Calculated properties

| Compound | System | Theory | Remark | d_NN of La [Å] |
|---|---|---|---|---|
| interstitial La atom in densified a-SiO2 | total cell charge 0, mean over cells of the lowest-energy site | r2SCAN | this method missed its lab check; the glass is a bond-switching model | 2.14 |